Computed values

formula, system, theory, remark, diffusion cross-section Q⁽¹⁾ at E = 100 eV [Å²], diffusion cross-section Q⁽¹⁾ at E = 300 eV [Å²], diffusion cross-section Q⁽¹⁾ at E = 1000 eV [Å²], diffusion cross-section Q⁽¹⁾ at E = 3000 eV [Å²]
two-atom system of uncharged Br and Hf in free space, "lowest-energy state found, classical scattering from the repulsive branch, as a function of c.m. collision energy", scalar-relativistic PBE0, not checked against measurements, 4.93, 3.11, 1.73, 0.968